According to RPBE, Ti substituting for Al at the Σ9 (221)[1-10] symmetric tilt grain boundary in CsCl-type RuAl (1.25 solute atoms per nm²) (remark: not checked against measurements; the solute's site lies off the boundary plane) has a segregation energy from the same sort of site in bulk RuAl (negative if bound) (most stable site) of 0.05 eV.